DFT (PBEsol) run on TiTa2ZrSi2 in Cm, no. 8 (remark: doubtful) finished: direction-averaged Drude plasma frequency = 3.837 eV
PET-OMAD-S (machine-learned potential) run on Sn3C in P-3m1, no. 164 finished: formation energy = 0.53 eV per atom
hybrid DFT (HSE06) run on MgMoTeO6 (magnesium tellurite molybdate) in P312, no. 149 (remark: doubtful) finished: CBM effective mass = 1.56 m_0
hybrid DFT (HSE06) run on Ti2CSi in Pmc21, no. 26 finished: formation energy = -0.55 eV per atom